{"compound": "monoclinic Te3TiZr", "space_group": "P2_1/m, monoclinic", "method": "HSE", "computed band gap [eV]": 0.00}
{"compound": "tetragonal InNY2Zr", "space_group": "P4/mmm, tetragonal", "method": "r²SCAN", "computed band gap [eV]": 0.00}
{"compound": "monoclinic NiO6Pd2Se", "space_group": "C2/c, monoclinic", "method": "HSE", "computed band gap [eV]": 1.00}
{"compound": "orthorhombic CsSe2TbTeZn", "space_group": "Cmcm, orthorhombic", "method": "HSE", "remark": "4f levels left out", "computed band gap [eV]": 2.66}
{"compound": "orthorhombic Cu14GePd", "space_group": "Amm2, orthorhombic", "method": "r²SCAN", "computed band gap [eV]": 0.00}
{"compound": "EuC10", "space_group": "Im-3", "method": "r²SCAN", "computed band gap [eV]": 0.00}
{"compound": "monoclinic C16H10", "space_group": "P2_1/c, monoclinic", "method": "HSE", "computed band gap [eV]": 2.96}
{"compound": "cubic OsPtSc2", "space_group": "Fm-3m, cubic", "method": "r²SCAN", "computed band gap [eV]": 0.00}
{"compound": "monoclinic Cs7Fe4S8", "space_group": "Cc, monoclinic", "method": "r2SCAN+rVV10", "computed band gap [eV]": 0.81}
{"compound": "orthorhombic InPSr", "space_group": "Pnma, orthorhombic", "method": "HSE", "computed band gap [eV]": 0.00}
{"compound": "(CH3NH3)2KRuBr6", "space_group": "P-3m1", "method": "HSE", "computed band gap [eV]": 1.96}
{"compound": "C10H6BrNO2", "space_group": "P-1", "method": "r2SCAN+rVV10", "computed band gap [eV]": 1.81}
{"compound": "La2Pt2Cu", "space_group": "Immm", "method": "r²SCAN", "computed band gap [eV]": 0.00}
{"compound": "monoclinic CsGeLaSe4", "space_group": "P2_1, monoclinic", "method": "r2SCAN+rVV10", "computed band gap [eV]": 2.05}
{"compound": "trigonal Li2SrGeO4 (lithium strontium germanate)", "space_group": "P3_121, trigonal", "method": "HSE", "computed band gap [eV]": 5.79}
{"compound": "orthorhombic LaS3U", "space_group": "Pnma, orthorhombic", "method": "HSE", "computed band gap [eV]": 0.00}
{"compound": "orthorhombic ordered In1.5Ga0.5O3", "space_group": "Cmc2_1, orthorhombic", "method": "HSE", "computed band gap [eV]": 2.24}
{"compound": "C16H16N4OS", "space_group": "P-1", "method": "HSE", "computed band gap [eV]": 3.18}
{"compound": "orthorhombic AsSeZr", "space_group": "Immm, orthorhombic", "method": "HSE", "computed band gap [eV]": 0.00}
{"compound": "monoclinic I3LuO9", "space_group": "P2_1/c, monoclinic", "method": "r²SCAN", "computed band gap [eV]": 4.17}
{"compound": "tetragonal AgMnOTe", "space_group": "P4/nmm, tetragonal", "method": "HSE", "computed band gap [eV]": 0.00}
{"compound": "monoclinic I6MnZn2", "space_group": "C2/m, monoclinic", "method": "r2SCAN+U+rVV10", "computed band gap [eV]": 2.38}
{"compound": "rhombohedral HNbPo2", "space_group": "R3m, rhombohedral", "method": "HSE", "computed band gap [eV]": 1.04}
{"compound": "trigonal Sb2Sn2Te5", "space_group": "P-3m1, trigonal", "method": "HSE", "computed band gap [eV]": 0.00}
{"compound": "monoclinic AgO8Se2Zn", "space_group": "C2/m, monoclinic", "method": "HSE", "computed band gap [eV]": 1.82}
{"compound": "orthorhombic Ga8Rh3Y3", "space_group": "Immm, orthorhombic", "method": "r²SCAN", "computed band gap [eV]": 0.00}
{"compound": "monoclinic Cl7GaGe3", "space_group": "C2/m, monoclinic", "method": "HSE", "computed band gap [eV]": 3.01}
{"compound": "trigonal Al4Si6Y3", "space_group": "P-3m1, trigonal", "method": "r²SCAN", "computed band gap [eV]": 0.00}
{"compound": "monoclinic F8MgSc2", "space_group": "C2/m, monoclinic", "method": "HSE", "computed band gap [eV]": 8.70}
{"compound": "monoclinic SnTe3Th", "space_group": "P2_1/m, monoclinic", "method": "HSE", "computed band gap [eV]": 1.05}
{"compound": "Ba2Cu2RuO6", "space_group": "C2/m", "method": "HSE", "computed band gap [eV]": 0.46}
{"compound": "tetragonal BeCuP", "space_group": "P4/nmm, tetragonal", "method": "HSE", "computed band gap [eV]": 1.27}